Within r2SCAN, the (01-12) surface of Co4GaGe3 [R3] (slab: large) is found to have an Ead of F using r²SCAN of -1.016 eV.
Within r2SCAN, a Cu8Si(301) slab [I4/mmm] is found to have an Ead of F using r²SCAN of -0.795 eV.
a Pd4Pt5Al4(321) slab [I4/m] was studied in r2SCAN, where its Ead of F using r²SCAN equals -1.346 eV.
a MnAl5(11-20) slab [P-62m] (slab: large) was studied in r2SCAN, where its Ead of F using r²SCAN equals -1.748 eV.
Within r2SCAN, a Zr2AlN MAX phase(0001) slab (slab: large) is found to have an Ead of F using r²SCAN of -3.128 eV.
Within r2SCAN, a MAX-phase Ti2AlN(10-10) slab is found to have an Ead of F using r²SCAN of -2.254 eV.
Within r2SCAN, a ZrTiZn2(001) slab [P4/mmm] is found to have an Ead of F using r²SCAN of -2.897 eV.
Within r2SCAN, a TiGaAl2(112) slab [I4/mmm] is found to have an Ead of F using r²SCAN of -1.818 eV.